Sn5Ag4Ba2 [Immm] | DFT-r2SCAN | width of the energy range where the principal components of Re ε differ in sign: 0.00 eV | mean imaginary part of the interband dielectric function from 800 to 2500 nm: 39
Ca3SeS2 [P-3m1] | DFT-r2SCAN | Se-site Vzz: 2.04 ×10²¹ V/m² | electric field gradient asymmetry η at the selenium nucleus: 0.00 | S-site Vzz: -0.43 ×10²¹ V/m² | electric field gradient asymmetry η at the sulfur nucleus: 0.00 | magnitude of the S quadrupole coupling constant: 0.719 MHz | frequency of the uppermost S NQR line: 0.360 MHz